Computed values

r2SCAN meta-GGA predicts that the (112) surface of Pt12Si5 (space group I4/m) has a surface formation energy of 1.4 J/m².
r2SCAN meta-GGA predicts that the (10-10) surface of Co2Al2Si (space group P-3m1) (no spin) has a surface formation energy of 2.2 J/m².
r2SCAN meta-GGA gives Pb2TeS(10-17) (space group R-3m, No. 166) a surface formation energy of 0.3 J/m².
r2SCAN+rVV10 gives PdInSn2(201) (space group P4/mmm, No. 123) (remark: perhaps lowered by a distortion) a surface formation energy of 0.1 J/m².